Calculated properties

[r2SCAN+rVV10] amorphous SiO2 with 4.1 OH per nm², band of the O-H stretch of hydrogen-bonded OH bonded to Si (one mode per cell) at the reacting site after the step O-H* + O-MoOCl3* → (O)2MoOCl2* + HCl (earlier: MoOCl4 binds at O-H and loses Cl as HCl), 1.5 nm² cell (remark: one small patch, and a learned potential made the glass; the product may have lower forms): mean length of the bonds involved in the stretch = 0.973 Å, interatomic force constant along the bond axis, from the Cartesian Hessian = 43.7 eV/Å², length of the H···O hydrogen bond = 1.77 Å